Computed values

Task: estimate the r²SCAN result for intermetallic V2Pd9Al (P4/mmm, tetragonal).
Answer: states at the Fermi level per eV per atom of its element (V 3d) 1.15, states at the Fermi level per eV per atom of its element (Pd 4d) 0.41 and states at the Fermi level per eV per atom of its element (Al 3p) 0.14

Q: What does r2SCAN+rVV10 give for Ag2HgSnSe4 (Pmn21)?
A: The bulk over shear modulus is 4.19, the longitudinal sound speed is 3.05 km/s, the transverse sound speed is 1.30 km/s, the mean sound speed is 1.47 km/s, the Debye temperature is 145 K and the minimum lattice thermal conductivity is 0.34 W/(m K).

Q: What does r2SCAN+U give for manganotapiolite (manganese tantalate)?
A: The net magnetic moment is 0.0 μB/atom.

Q: What does r2SCAN+rVV10 give for C11H11ClN2O (P21)?
A: The electron density of states mass is 12 m_e, the effective density of conduction states at 300 K is 1e+21 per cm³, the distance to the next conduction band is 0.00 eV, the hole mass is 10 m_e, the hole density of states mass is 8.5 m_e and the effective density of valence states at 300 K is 6.3e+20 per cm³.